Calculated properties

| Formula | Symmetry | measured | Method | Result |
|---|---|---|---|---|
| MgNpRuO₆ | P2₁ | - | r²SCAN | V/N 12 Å3/atom |
| In₄AlN₅ | I4̄ | - | r²SCAN | ρ_calc 6.42 g cm⁻³; ΔE vs. competing phases 32 meV/atom; E_coh 4.09 eV/atom |
| ZnCoO2 | P3m1 | - | r2SCAN+U | energy lowering from the most stable collinear to a spiral spin structure 2.2 meV per magnetic atom; spin-spiral period 5 angstrom; spin-spiral turn angle between the closest neighbors that turn, measured from collinear alignment 75 °; turn angle per unit length of the magnetic spiral 740 ° per nm |
| CoSe | F-43m | CoSe (P63/mmc): formation enthalpy -14.6 kcal/mol (298 K) | r2SCAN+rVV10 | formation energy per atom -0.3 eV/atom |
| La2Rh3Bi2 | I213 | - | r²SCAN | shear modulus G 27 GPa; E 72 GPa |
| MgSn₅N₄ | P6̄m2 | - | r2SCAN+rVV10 | V/N 16 Å3/atom |
| K₁₄AgBiO₄(PO₄)₄ | P1 | - | r²SCAN | formation energy per atom -2.1 eV/atom |
| Si₂OI₆ | R3̄ | - | diffusion Monte Carlo on cohesion (with LDA's fixed nodes, against r2SCAN) | DMC correction to E_coh 0.06 eV/atom |
| Al2Sb3F15 | P31m | - | diffusion Monte Carlo on cohesion (with LDA's fixed nodes) | cohesive energy E_coh from diffusion quantum Monte Carlo 4.40 eV/atom |
| SrInRuO₅ | Fddd | - | r²SCAN | computed band gap 1.1 eV |
| InAlTe₂ | I4/mcm | - | r2SCAN+rVV10 | formation energy per atom -0.5 eV/atom |
| VMoO₃ | R3̄ | - | r2SCAN+U | maximum atomic magnetic moment μ_max 1.65 μB; magnetisation μ_0M 0.00 T |